DFT results

Compound	Method	Remark	Result
amorphous Sn52Zn32W16 oxide	r2SCAN+rVV10	a learned potential made the glass; this method failed its lab check; its conductivities tend to be low	100 K thermal conductivity by the Allen-Feldman (AF) method 0.389 W/m-K; 150 K thermal conductivity by the Allen-Feldman (AF) method 0.506 W/m-K; 200 K thermal conductivity by the Allen-Feldman (AF) method 0.584 W/m-K; 250 K thermal conductivity by the Allen-Feldman (AF) method 0.639 W/m-K; 400 K thermal conductivity by the Allen-Feldman (AF) method 0.726 W/m-K; 500 K thermal conductivity by the Allen-Feldman (AF) method 0.752 W/m-K
(HfO2)0.87(Ta2O5)0.096(Al2O3)0.034 glass	r2SCAN+rVV10	a learned potential made the glass; this method failed its lab check; its conductivities tend to be low	100 K thermal conductivity by the Allen-Feldman (AF) method 0.396 W/m-K; 150 K thermal conductivity by the Allen-Feldman (AF) method 0.549 W/m-K; 200 K thermal conductivity by the Allen-Feldman (AF) method 0.669 W/m-K; 250 K thermal conductivity by the Allen-Feldman (AF) method 0.759 W/m-K; 400 K thermal conductivity by the Allen-Feldman (AF) method 0.908 W/m-K; 500 K thermal conductivity by the Allen-Feldman (AF) method 0.956 W/m-K
(TiO2)0.936(Y2O3)0.064 glass	r2SCAN+rVV10	a learned potential made the glass; this method failed its lab check; its conductivities tend to be low	600 K thermal conductivity by the Allen-Feldman (AF) method 1.40 W/m-K
(SnO2)0.568(In2O3)0.167(HfO2)0.198(Ga2O3)0.068 glass	r2SCAN+rVV10	a learned potential made the glass; this method failed its lab check; its conductivities tend to be low	600 K thermal conductivity by the Allen-Feldman (AF) method 0.919 W/m-K
(Ta2O5)0.495(Al2O3)0.162(Nb2O5)0.144(HfO2)0.198 glass	r2SCAN+rVV10	a learned potential made the glass; this method failed its lab check; its conductivities tend to be low	600 K thermal conductivity by the Allen-Feldman (AF) method 0.828 W/m-K
amorphous Ta94Al6 oxide	r2SCAN+rVV10	a learned potential made the glass; this method failed its lab check; its conductivities tend to be low	100 K thermal conductivity by the Allen-Feldman (AF) method 0.373 W/m-K; 150 K thermal conductivity by the Allen-Feldman (AF) method 0.497 W/m-K; 200 K thermal conductivity by the Allen-Feldman (AF) method 0.584 W/m-K; 250 K thermal conductivity by the Allen-Feldman (AF) method 0.647 W/m-K; 400 K thermal conductivity by the Allen-Feldman (AF) method 0.759 W/m-K; 500 K thermal conductivity by the Allen-Feldman (AF) method 0.797 W/m-K
(ZrO2)0.5(PbO)0.25(TiO2)0.25 glass	r2SCAN+rVV10	a learned potential made the glass; this method failed its lab check; its conductivities tend to be low	600 K thermal conductivity by the Allen-Feldman (AF) method 0.896 W/m-K
(In2O3)0.365(Ga2O3)0.222(ZnO)0.317(ZrO2)0.095 glass	r2SCAN+rVV10	a learned potential made the glass; this method failed its lab check; its conductivities tend to be low	100 K thermal conductivity by the Allen-Feldman (AF) method 0.454 W/m-K; 150 K thermal conductivity by the Allen-Feldman (AF) method 0.594 W/m-K; 200 K thermal conductivity by the Allen-Feldman (AF) method 0.688 W/m-K; 250 K thermal conductivity by the Allen-Feldman (AF) method 0.752 W/m-K; 400 K thermal conductivity by the Allen-Feldman (AF) method 0.850 W/m-K; 500 K thermal conductivity by the Allen-Feldman (AF) method 0.879 W/m-K
amorphous Hf68Si21La11 oxide	r2SCAN+rVV10	a learned potential made the glass; this method failed its lab check; its conductivities tend to be low	600 K thermal conductivity by the Allen-Feldman (AF) method 0.851 W/m-K
SnO2–In2O3–Ga2O3 glass (55.1 mol% SnO2, 25.4 mol% In2O3, 19.6 mol% Ga2O3)	r2SCAN+rVV10	a learned potential made the glass; this method failed its lab check; its conductivities tend to be low	600 K thermal conductivity by the Allen-Feldman (AF) method 0.931 W/m-K
amorphous Ga63Zn32Mg5 oxide	r2SCAN+rVV10	a learned potential made the glass; this method failed its lab check; its conductivities tend to be low	600 K thermal conductivity by the Allen-Feldman (AF) method 0.924 W/m-K
(HfO2)0.471(Ta2O5)0.19(Al2O3)0.118(ZrO2)0.222 glass	r2SCAN+rVV10	a learned potential made the glass; this method failed its lab check; its conductivities tend to be low	100 K thermal conductivity by the Allen-Feldman (AF) method 0.382 W/m-K; 150 K thermal conductivity by the Allen-Feldman (AF) method 0.539 W/m-K; 200 K thermal conductivity by the Allen-Feldman (AF) method 0.662 W/m-K; 250 K thermal conductivity by the Allen-Feldman (AF) method 0.755 W/m-K; 400 K thermal conductivity by the Allen-Feldman (AF) method 0.910 W/m-K; 500 K thermal conductivity by the Allen-Feldman (AF) method 0.961 W/m-K